DFT results

Crystal; Case; Functional; Remark; Result
aqueous-phase attack of the OH⁻ ion that cleaves the Si–N bond of Si(OH)3-NH2 (a cluster representing silicon nitride); no further explicit waters, etchant at 1 mol/L, associative path; ωB97M-V/SMD//B3LYP-D4; "this method missed its lab check; the change with temperature is unreliable; with so few waters the separated reactants lie too high, so the etchant seems too reactive; ωB97M-V's Si-N barriers are far below those from measured etch rates"; "activation free energy at 80 °C (largest rise from the reactants or any earlier minimum) 86.8 kJ mol⁻¹; decadic logarithm of the Eyring–Polanyi rate per bond in s⁻¹ at 80 °C with etchant at 1 mol dm⁻³ 0.0"
aqueous cleavage of the Si-H bond of Si(SiH3)3-H (a cluster model of silicon) by OH⁻ with N(CH3)4⁺; associative route in 1 M pre-associated etchant with 3 extra explicit solvent waters; ωB97M-V/SMD//B3LYP-D4; "this method missed its lab check; the change with temperature is unreliable"; "activation free energy at 80 °C (largest rise from the reactants or any earlier minimum) 85.1 kJ mol⁻¹; base-10 logarithm of the per-bond Eyring rate in s⁻¹ at 80 °C and a pre-associated etchant concentration of 1 mol L⁻¹ 0.3"
aqueous-phase attack of the OH⁻ ion that cleaves the Si–N bond of Si(NH2)F2-NH2 (a cluster representing silicon nitride); with 3 extra explicit water molecules and 1 M etchant, via an associative route; ωB97M-V/SMD//B3LYP-D4; "this method missed its lab check; the change with temperature is unreliable; ωB97M-V's Si-N barriers are far below those from measured etch rates"; "activation free energy at 80 °C (largest rise from the reactants or any earlier minimum) 52.1 kJ mol⁻¹; decadic logarithm of the Eyring–Polanyi rate per bond in s⁻¹ at 80 °C with etchant at 1 mol dm⁻³ 5.2"
the aqueous cleavage of the Si-O bond of Si(OSiH3)F2-OSiH3 (a cluster model of SiO2) by HF with HCl; 3 further explicit waters, etchant at 1 mol/L, its parts already together, associative path; ωB97M-V/SMD//B3LYP-D4; "this method missed its lab check; the change with temperature is unreliable"; "activation free energy at 80 °C (largest rise from the reactants or any earlier minimum) 58.6 kJ mol⁻¹; base-10 logarithm of the per-bond Eyring rate in s⁻¹ at 80 °C and a pre-associated etchant concentration of 1 mol L⁻¹ 4.2"
cleavage of the Si–O bond of Si(OH)3-OH by F⁻ in water; with 3 extra explicit water molecules and 1 M etchant, via an associative route; ωB97M-V/SMD//B3LYP-D4; "this method missed its lab check; the change with temperature is unreliable"; "activation free energy at 80 °C (largest rise from the reactants or any earlier minimum) 88.1 kJ mol⁻¹; decadic logarithm of the Eyring–Polanyi rate per bond in s⁻¹ at 80 °C with etchant at 1 mol dm⁻³ -0.2"
oxidation of the Si-Si bond in the silicon cluster model SiH2(SiH3)-SiH3 by Br2 in aqueous solution; concerted oxidation with 3 additional explicit waters, etchant concentration 1 mol L⁻¹; ωB97M-V/SMD//B3LYP-D4; "this method missed its lab check; the change with temperature is unreliable; a lower path may exist"; "activation free energy at 80 °C (largest rise from the reactants or any earlier minimum) 97.7 kJ mol⁻¹; decadic logarithm of the Eyring–Polanyi rate per bond in s⁻¹ at 80 °C with etchant at 1 mol dm⁻³ -1.6"
aqueous Si–N hydrolysis of the Si(OH)3-NH2 cluster model of SiN_x with water as the attacking species; associative reaction in pure water with 6 more waters included explicitly; ωB97M-V/SMD//B3LYP-D4; "this method missed its lab check; the change with temperature is unreliable; ωB97M-V's Si-N barriers are far below those from measured etch rates"; "activation free energy at 80 °C (largest rise from the reactants or any earlier minimum) 60.8 kJ mol⁻¹; log₁₀(k_TST/s⁻¹) per bond (pure H₂O, 80 °C) 3.9; activation free energy at 160 °C (largest rise from the reactants or any earlier minimum) 77.4 kJ mol⁻¹; log₁₀(k_TST/s⁻¹) per bond (pure H₂O, 160 °C) 3.6"
aqueous cleavage of the Si-O bond of Si(OH)3-OH by two HF; associative route in 1 M pre-associated etchant with 3 extra explicit solvent waters; ωB97M-V/SMD//B3LYP-D4; "this method missed its lab check; the change with temperature is unreliable"; "activation free energy at 80 °C (largest rise from the reactants or any earlier minimum) 66.8 kJ mol⁻¹; base-10 logarithm of the per-bond Eyring rate in s⁻¹ at 80 °C and a pre-associated etchant concentration of 1 mol L⁻¹ 3.0"
aqueous-phase acidic hydrolysis of the silicon–nitrogen bond by H3O⁺ in silicon nitride modeled as the Si(OH)3-NH2 cluster; no further explicit waters, etchant at 1 mol/L, associative path; ωB97M-V/SMD//B3LYP-D4; "this method missed its lab check; the change with temperature is unreliable; with so few waters the separated reactants lie too high, so the etchant seems too reactive; ωB97M-V's Si-N barriers are far below those from measured etch rates"; "activation free energy at 80 °C (largest rise from the reactants or any earlier minimum) 69.5 kJ mol⁻¹; decadic logarithm of the Eyring–Polanyi rate per bond in s⁻¹ at 80 °C with etchant at 1 mol dm⁻³ 2.6; activation free energy at 160 °C (largest rise from the reactants or any earlier minimum) 69.8 kJ mol⁻¹; decadic logarithm of the Eyring–Polanyi rate per bond in s⁻¹ at 160 °C with etchant at 1 mol dm⁻³ 4.5"
Ge-Si bond oxidation in an aqueous medium with H2O2 as the oxidizing agent (SiGe represented by a Ge(SiH3)(OH)2-SiH3 cluster); with 4 extra water molecules treated explicitly, 1 mol L⁻¹ etchant, oxidation via a multistep mechanism; ωB97M-V/SMD//B3LYP-D4; "this method missed its lab check; the change with temperature is unreliable; ωB97M-V's barriers for Ge and SiGe are far above those from measured etch rates"; "activation free energy at 80 °C (largest rise from the reactants or any earlier minimum) 103.2 kJ mol⁻¹; decadic logarithm of the Eyring–Polanyi rate per bond in s⁻¹ at 80 °C with etchant at 1 mol dm⁻³ -2.4"
Hf-O bond breaking by H3PO4(aq) in HfO2 modeled as a Hf(OH)3-OHf(OH)3 cluster; plus 3 explicit H2O, etchant conc. 1 M, route beginning with attachment of the incoming group to the metal; ωB97M-V/SMD//B3LYP-D4; "this method missed its lab check; the change with temperature is unreliable; a lower path may exist; the metal has fewer neighbors than in many solids, so may react far more easily than its film; the metal may hold too few waters; ωB97M-V's barriers on metals are below measured ones; forms with a further bridge, which can be much lower, were left out"; "Gibbs energy of activation at 80 °C taken as the largest increase from the reactants or any preceding minimum on or off the reaction path 54.2 kJ mol⁻¹; decadic logarithm of the Eyring–Polanyi rate per bond in s⁻¹ at 80 °C with etchant at 1 mol dm⁻³ 4.9; Gibbs energy of activation at 160 °C taken as the largest increase from the reactants or any preceding minimum on or off the reaction path 54.1 kJ mol⁻¹; decadic logarithm of the Eyring–Polanyi rate per bond in s⁻¹ at 160 °C with etchant at 1 mol dm⁻³ 6.4"
Si–Ge hydrolysis (cluster: SiH2(OH)-GeH3, model for: SiGe, reagent and solvent: water); associative reaction in pure water with 3 more waters included explicitly; ωB97M-V/SMD//B3LYP-D4; "this method missed its lab check; the change with temperature is unreliable; ωB97M-V's barriers for Ge and SiGe are far above those from measured etch rates"; "activation free energy at 80 °C (largest rise from the reactants or any earlier minimum) 103.2 kJ mol⁻¹; log₁₀(k_TST/s⁻¹) per bond (pure H₂O, 80 °C) -2.4; activation free energy at 160 °C (largest rise from the reactants or any earlier minimum) 116.7 kJ mol⁻¹; log₁₀(k_TST/s⁻¹) per bond (pure H₂O, 160 °C) -1.1"
the aqueous cleavage of the Si-N bond of Si(NHSiH3)3-NH2 (a cluster model of silicon nitride) by water (helped by NH4⁺); 3 further explicit waters, etchant at 1 mol/L, associative path; ωB97M-V/SMD//B3LYP-D4; "this method missed its lab check; the change with temperature is unreliable; the vibrations don't confirm a saddle; ωB97M-V's Si-N barriers are far below those from measured etch rates"; "activation free energy at 80 °C (largest rise from the reactants or any earlier minimum) 68.2 kJ mol⁻¹; decadic logarithm of the Eyring–Polanyi rate per bond in s⁻¹ at 80 °C with etchant at 1 mol dm⁻³ 2.8"
Si–Ge bond cleavage in Si(OH)3-GeH3 (a cluster model of SiGe) by HF2⁻ in aqueous solution; with 3 extra explicit water molecules and 1 M etchant, via an associative route; ωB97M-V/SMD//B3LYP-D4; "this method missed its lab check; the change with temperature is unreliable; ωB97M-V's barriers for Ge and SiGe are far above those from measured etch rates"; "activation free energy at 80 °C (largest rise from the reactants or any earlier minimum) 50.7 kJ mol⁻¹; decadic logarithm of the Eyring–Polanyi rate per bond in s⁻¹ at 80 °C with etchant at 1 mol dm⁻³ 5.4"
Si-N bond breaking by H3PO4(aq) in SiBN modeled as a Si(OH)3-NHBH2 cluster; direct mechanism with no adduct intermediate, 3 additional explicit waters, etchant concentration 1 mol/L; ωB97M-V/SMD//B3LYP-D4; "this method missed its lab check; the change with temperature is unreliable; ωB97M-V's Si-N barriers are far below those from measured etch rates"; "activation free energy at 80 °C (largest rise from the reactants or any earlier minimum) 110.6 kJ mol⁻¹; decadic logarithm of the Eyring–Polanyi rate per bond in s⁻¹ at 80 °C with etchant at 1 mol dm⁻³ -3.5; activation free energy at 160 °C (largest rise from the reactants or any earlier minimum) 126.7 kJ mol⁻¹; decadic logarithm of the Eyring–Polanyi rate per bond in s⁻¹ at 160 °C with etchant at 1 mol dm⁻³ -2.3"
aqueous oxidation of the Si-Si bond of Si(OH)-Si at a corner of a ten-atom cage cut from silicon and capped with H, as on a (111) face (a cluster model of silicon) by peracetic acid; with 3 extra water molecules treated explicitly, 1 mol L⁻¹ etchant, oxidation via a multistep mechanism; ωB97M-V/SMD//B3LYP-D4; "this method missed its lab check; the change with temperature is unreliable"; "activation free energy at 80 °C (largest rise from the reactants or any earlier minimum) 100.4 kJ mol⁻¹; decadic logarithm of the Eyring–Polanyi rate per bond in s⁻¹ at 80 °C with etchant at 1 mol dm⁻³ -2.0"
the aqueous cleavage of the Si-H bond of Si(OSiH3)3-H (a cluster model of silicon's native oxide) by water (helped by ethylenediamine); 3 further explicit waters, etchant at 1 mol/L, associative path; ωB97M-V/SMD//B3LYP-D4; "this method missed its lab check; the change with temperature is unreliable"; "activation free energy at 80 °C (largest rise from the reactants or any earlier minimum) 80.0 kJ mol⁻¹; decadic logarithm of the Eyring–Polanyi rate per bond in s⁻¹ at 80 °C with etchant at 1 mol dm⁻³ 1.0"
the aqueous cleavage of the Al-O bond of [Al(H2O)5-OH2]³⁺ by water; 3 further explicit waters, in pure water, water exchange; ωB97M-V/SMD//B3LYP-D4; "this method missed its lab check; the change with temperature is unreliable; continuum solvation is poor at so high a charge; ωB97M-V's barriers on metals are below measured ones"; "activation free energy at 80 °C (largest rise from the reactants or any earlier minimum) 58.6 kJ mol⁻¹; log₁₀(k_TST/s⁻¹) per bond (pure H₂O, 80 °C) 4.2; activation free energy at 160 °C (largest rise from the reactants or any earlier minimum) 58.5 kJ mol⁻¹; log₁₀(k_TST/s⁻¹) per bond (pure H₂O, 160 °C) 5.9"
aqueous cleavage of the B-O bond of B(OH)2-OPO(OH)2 (a cluster model of borophosphosilicate glass) by OH⁻; with 3 extra explicit water molecules and 1 M etchant, via an associative route; ωB97M-V/SMD//B3LYP-D4; "this method missed its lab check; the change with temperature is unreliable"; "activation free energy at 80 °C (largest rise from the reactants or any earlier minimum) 24.5 kJ mol⁻¹; decadic logarithm of the Eyring–Polanyi rate per bond in s⁻¹ at 80 °C with etchant at 1 mol dm⁻³ 9.2"
aqueous cleavage of the Si-O bond of Si(CH3)-O at a corner of the cage Si4O6, whose other corners bear H (a cluster model of a low-k organosilicate) by HF2⁻; with 3 extra explicit water molecules and 1 M etchant, via an associative route; ωB97M-V/SMD//B3LYP-D4; "this method missed its lab check; the change with temperature is unreliable"; "activation free energy at 80 °C (largest rise from the reactants or any earlier minimum) 55.6 kJ mol⁻¹; decadic logarithm of the Eyring–Polanyi rate per bond in s⁻¹ at 80 °C with etchant at 1 mol dm⁻³ 4.6"
H3PO4-assisted hydrolysis of the B-O bond in B(OH)F-OSi(OH)3 (a borosilicate glass cluster model) in aqueous solution; with 3 extra explicit water molecules and 1 M etchant, via an associative route; ωB97M-V/SMD//B3LYP-D4; "this method missed its lab check; the change with temperature is unreliable"; "Gibbs energy of activation at 80 °C taken as the largest increase from the reactants or any preceding minimum on or off the reaction path 61.8 kJ mol⁻¹; decadic logarithm of the Eyring–Polanyi rate per bond in s⁻¹ at 80 °C with etchant at 1 mol dm⁻³ 3.7; Gibbs energy of activation at 160 °C taken as the largest increase from the reactants or any preceding minimum on or off the reaction path 81.0 kJ mol⁻¹; decadic logarithm of the Eyring–Polanyi rate per bond in s⁻¹ at 160 °C with etchant at 1 mol dm⁻³ 3.2"
aqueous acid attack by H3O⁺ on cluster-modeled GaAs (Ga(OH)2(H2O)-AsH2) with hydrolytic Ga-As bond rupture; 6 more waters included explicitly, 1 mol dm⁻³ etchant, proceeds by hydrolysis; ωB97M-V/SMD//B3LYP-D4; "this method missed its lab check; the change with temperature is unreliable; the metal has fewer neighbors than in many solids, so may react far more easily than its film; the metal may hold too few waters; ωB97M-V's barriers on metals are below measured ones"; "activation free energy at 80 °C (largest rise from the reactants or any earlier minimum) 82.2 kJ mol⁻¹; decadic logarithm of the Eyring–Polanyi rate per bond in s⁻¹ at 80 °C with etchant at 1 mol dm⁻³ 0.7; activation free energy at 160 °C (largest rise from the reactants or any earlier minimum) 84.9 kJ mol⁻¹; decadic logarithm of the Eyring–Polanyi rate per bond in s⁻¹ at 160 °C with etchant at 1 mol dm⁻³ 2.7"
Ge–Si bond cleavage in Ge(SiH3)(OH)2-SiH3 (a cluster model of SiGe) by HF2⁻ in aqueous solution; no further explicit waters, etchant at 1 mol/L, associative path; ωB97M-V/SMD//B3LYP-D4; "this method missed its lab check; the change with temperature is unreliable; with so few waters the separated reactants lie too high, so the etchant seems too reactive; ωB97M-V's barriers for Ge and SiGe are far above those from measured etch rates"; "activation free energy at 80 °C (largest rise from the reactants or any earlier minimum) 122.6 kJ mol⁻¹; decadic logarithm of the Eyring–Polanyi rate per bond in s⁻¹ at 80 °C with etchant at 1 mol dm⁻³ -5.3"
Si–O hydrolysis (cluster: Si(OH)3-OSi(OH)3, model for: SiO2, reagent and solvent: water); no further explicit waters, etchant at 1 mol/L, associative path; ωB97M-V/SMD//B3LYP-D4; "this method missed its lab check; the change with temperature is unreliable"; "activation free energy at 80 °C (largest rise from the reactants or any earlier minimum) 141.4 kJ mol⁻¹; log₁₀(k_TST/s⁻¹) per bond (pure H₂O, 80 °C) -8.0; activation free energy at 160 °C (largest rise from the reactants or any earlier minimum) 150.3 kJ mol⁻¹; log₁₀(k_TST/s⁻¹) per bond (pure H₂O, 160 °C) -5.2"
aqueous cleavage of the Sn-O bond of Sn(CH3)(OH)2-OSn(OH)2CH3 (a cluster model of a tin-oxo resist) by water (helped by NH3); 3 more waters included explicitly, 1 mol dm⁻³ etchant, proceeds by hydrolysis; ωB97M-V/SMD//B3LYP-D4; "this method missed its lab check; the change with temperature is unreliable; rough, as its top isn't a saddle; the metal has fewer neighbors than in many solids, so may react far more easily than its film; the metal may hold too few waters; ωB97M-V's barriers on metals are below measured ones; forms with a further bridge, which can be much lower, were left out"; "activation free energy at 80 °C (largest rise from the reactants or any earlier minimum) 25.7 kJ mol⁻¹; decadic logarithm of the Eyring–Polanyi rate per bond in s⁻¹ at 80 °C with etchant at 1 mol dm⁻³ 9.1"
aqueous cleavage of the Si-O bond of Si(C3H7)(OH)2-OSiH3 (a cluster model of a low-k film or a silane's monolayer) by water (helped by H3PO4); with 3 extra explicit water molecules and 1 M etchant, via an associative route; ωB97M-V/SMD//B3LYP-D4; "this method missed its lab check; the change with temperature is unreliable"; "activation free energy at 80 °C (largest rise from the reactants or any earlier minimum) 104.3 kJ mol⁻¹; decadic logarithm of the Eyring–Polanyi rate per bond in s⁻¹ at 80 °C with etchant at 1 mol dm⁻³ -2.6; activation free energy at 160 °C (largest rise from the reactants or any earlier minimum) 121.3 kJ mol⁻¹; decadic logarithm of the Eyring–Polanyi rate per bond in s⁻¹ at 160 °C with etchant at 1 mol dm⁻³ -1.7"
aqueous Ge–Ge bond scission in the Ge model cluster Ge(GeH3)(OH)2–GeH3 by H3PO4; with 3 extra explicit water molecules and 1 M etchant, via an associative route; ωB97M-V/SMD//B3LYP-D4; "this method missed its lab check; the change with temperature is unreliable; ωB97M-V's barriers for Ge and SiGe are far above those from measured etch rates"; "activation free energy at 80 °C (largest rise from the reactants or any earlier minimum) 156.2 kJ mol⁻¹; decadic logarithm of the Eyring–Polanyi rate per bond in s⁻¹ at 80 °C with etchant at 1 mol dm⁻³ -10.2; activation free energy at 160 °C (largest rise from the reactants or any earlier minimum) 175.3 kJ mol⁻¹; decadic logarithm of the Eyring–Polanyi rate per bond in s⁻¹ at 160 °C with etchant at 1 mol dm⁻³ -8.2"
the aqueous cleavage of the Si-O bond of SiF3-OSi(OSiH3)3 (a cluster model of SiO2) by HF with H3O⁺; 3 further explicit waters, etchant at 1 mol/L, its parts already together, associative path; ωB97M-V/SMD//B3LYP-D4; "this method missed its lab check; the change with temperature is unreliable"; "activation free energy at 80 °C (largest rise from the reactants or any earlier minimum) 58.7 kJ mol⁻¹; base-10 logarithm of the per-bond Eyring rate in s⁻¹ at 80 °C and a pre-associated etchant concentration of 1 mol L⁻¹ 4.2"
the aqueous cleavage of the Ti-N bond of Ti(OH)3-NHTi(OH)3 (a cluster model of the oxidised surface of a nitride of Ti) by oxalic acid; 3 further explicit waters, etchant at 1 mol/L, a path on which the metal first binds the new group; ωB97M-V/SMD//B3LYP-D4; "this method missed its lab check; the change with temperature is unreliable; rough, as its top isn't a saddle; the metal has fewer neighbors than in many solids, so may react far more easily than its film; the metal may hold too few waters; ωB97M-V's barriers on metals are below measured ones; forms with a further bridge, which can be much lower, were left out"; "activation free energy at 80 °C (largest rise from the reactants or any earlier minimum) 72.5 kJ mol⁻¹; decadic logarithm of the Eyring–Polanyi rate per bond in s⁻¹ at 80 °C with etchant at 1 mol dm⁻³ 2.1"
the aqueous cleavage of the Ti-O bond of Ti(OH)3-OTi(OH)3 (a cluster model of TiO2) by acid hydrolysis with H3O⁺; 3 further explicit waters, etchant at 1 mol/L, hydrolysis; ωB97M-V/SMD//B3LYP-D4; "this method missed its lab check; the change with temperature is unreliable; the metal has fewer neighbors than in many solids, so may react far more easily than its film; the metal may hold too few waters; ωB97M-V's barriers on metals are below measured ones; forms with a further bridge, which can be much lower, were left out"; "activation free energy at 80 °C (largest rise from the reactants or any earlier minimum) 53.3 kJ mol⁻¹; decadic logarithm of the Eyring–Polanyi rate per bond in s⁻¹ at 80 °C with etchant at 1 mol dm⁻³ 5.0; activation free energy at 160 °C (largest rise from the reactants or any earlier minimum) 72.4 kJ mol⁻¹; decadic logarithm of the Eyring–Polanyi rate per bond in s⁻¹ at 160 °C with etchant at 1 mol dm⁻³ 4.2"
aqueous-phase HCl attack cleaving the Zr–N linkage of the Zr(OH)3-NH2 cluster representing an oxidized zirconium nitride surface; microsolvated by 3 additional H2O, c(preassociated etchant) = 1 mol/L, entering ligand first adds to the metal center; ωB97M-V/SMD//B3LYP-D4; "this method missed its lab check; the change with temperature is unreliable; the metal has fewer neighbors than in many solids, so may react far more easily than its film; the metal may hold too few waters; ωB97M-V's barriers on metals are below measured ones"; "activation free energy at 80 °C (largest rise from the reactants or any earlier minimum) 59.3 kJ mol⁻¹; base-10 logarithm of the per-bond Eyring rate in s⁻¹ at 80 °C and a pre-associated etchant concentration of 1 mol L⁻¹ 4.1"
the aqueous cleavage of the Ga-N bond of GaCl2(H2O)-NH2 (a cluster model of GaN) by water; 3 further explicit waters, in pure water, hydrolysis; ωB97M-V/SMD//B3LYP-D4; "this method missed its lab check; the change with temperature is unreliable; the metal has fewer neighbors than in many solids, so may react far more easily than its film; the metal may hold too few waters; ωB97M-V's barriers on metals are below measured ones"; "activation free energy at 80 °C (largest rise from the reactants or any earlier minimum) 57.4 kJ mol⁻¹; log₁₀(k_TST/s⁻¹) per bond (pure H₂O, 80 °C) 4.4; activation free energy at 160 °C (largest rise from the reactants or any earlier minimum) 69.4 kJ mol⁻¹; log₁₀(k_TST/s⁻¹) per bond (pure H₂O, 160 °C) 4.6"